Simulation summary

formula & symmetry & functional & enthalpy of formation [eV per atom] \\
\hline
K2Cu3Se4O12 & P-1 & r²SCAN+U & -1.13 \\
AuBa6P3 & P21/m & r²SCAN+rVV10 & -1.03 \\